With PBEsol, we obtain for B4NP2As [R3m, rhombohedral] a softest optical mode frequency at q = 0 (negative if unstable) of 124.2 cm⁻¹.

Calculations on LiI [P-3m1, trigonal] (+1% uniaxial strain along [1-100]) with r2SCAN+D3(BJ) yield a softest optical mode frequency at q = 0 (negative if unstable) of 47.09 cm⁻¹.

Calculations on Zn3S2Se [P3m1, trigonal] (-1.5% biaxial strain in the (0001) plane) with PBEsol yield a softest optical mode frequency at q = 0 (negative if unstable) of 52.53 cm⁻¹, a directionally averaged lattice thermal conductivity κ_L at room temperature of 18.59 W/m·K, a phonon thermal conductivity perpendicular to the c-axis at room temperature of 19.40 W/m·K, a κ_ph ∥ c at room temperature of 16.98 W/m·K and a mean κ_lat of the monoisotopic crystal at room temperature of 19.61 W/m·K.

Calculations on L12-ordered Ni3Co (+2.4% biaxial strain in the (001) plane) with PBEsol yield a softest optical mode frequency at q = 0 (negative if unstable) of 177.3 cm⁻¹.

Calculations on SnHg2Cd2S5 [Imm2, orthorhombic] with HSE06 yield a softest optical mode frequency at q = 0 (negative if unstable) of -42.62 cm⁻¹.

With PET-MAD-S 1.6 (machine-learned potential), we obtain for MgLaCuP2 [P3m1, trigonal] a softest optical mode frequency at q = 0 (negative if unstable) of 94.60 cm⁻¹.

Calculations on Rb2HfCl2I4 [C2/m, monoclinic] (-1% uniaxial strain along [100]) with r2SCAN yield a softest optical mode frequency at q = 0 (negative if unstable) of 12.20 cm⁻¹.

With HSE06, we obtain for LaAu2Cd2 [I4/mmm, tetragonal] a softest optical mode frequency at q = 0 (negative if unstable) of 54.88 cm⁻¹.